First-principles data

1. WMoO6 [P4cc], -1% biaxial strain in the (110) plane: DFT-PBEsol strain perpendicular to the (110) plane -0.439 %
2. MoGaAs [I4mm], -0.8% biaxial strain in the (110) plane: DFT-PBEsol strain perpendicular to the (110) plane 0.301 %
3. La4MnFe3Si4 [P-4m2], +3% biaxial strain in the (110) plane: DFT-PBEsol strain perpendicular to the (110) plane -1.019 %
4. Ba2TiSnO6 [P4/mmm], -3% biaxial strain in the (110) plane: DFT-PBE strain perpendicular to the (110) plane 1.841 %